pristine Ru(0001), surface Ru atom (bonded to H and 9 Ru, and to C of the adsorbate; level with the adsorbate-free surface's top heavy atom) beside intact adsorbed CpH, adsorbate coverage of 0.99 per nm² | r²SCAN on r²SCAN+rVV10 geometries | ground-state q_Bader(Ru): 0.04 e | Bader atomic charge q(Ru) in the core-hole final state, hole charge counted: -0.24 e